crystal & symmetry & case & theory & remark & result \\
\hline
Si(SiH3)2⁺ formation from gaseous SiH(SiH3)2⁺ by neutral loss of H & - & - & ωB97M-V//ωB97X-D3(BJ) & not checked against measurements & dissociation energy at 0 K 3.55 eV \\
cubic nickel disilicide & #225 & Pt(Si) & RPBE + defect scattering theory & not checked against measurements; the real crystal may never be dilute in its defects & residual resistivity in the dilute limit 13.2 μΩ cm per at.% \\
gaseous nHexNH2⁺ & - & doublet, cation of: hexylamine & ωB97X-D3(BJ) & - & Hirshfeld charge on the CH3 group 0.04 e; least positive Hirshfeld charge on one CH2 group 0.03 e; most positive Hirshfeld charge on one CH2 group 0.24 e; Hirshfeld charge on the NH2 group 0.50 e; Hirshfeld spin population on the CH3 group 0.00; lowest Hirshfeld spin population on one CH2 group 0.01 \\
an isolated pair of neutral As and Hg atoms & - & lowest electronic state found, relative to the separate atoms & scalar-relativistic CCSD(T) & not checked against measurements & interaction energy (1.1 Å apart) 140.3 eV; interaction energy (1.2 Å apart) 89.02 eV; interaction energy (1.3 Å apart) 57.10 eV; interaction energy (1.4 Å apart) 36.92 eV; interaction energy (1.5 Å apart) 23.98 eV; interaction energy (1.6 Å apart) 15.58 eV \\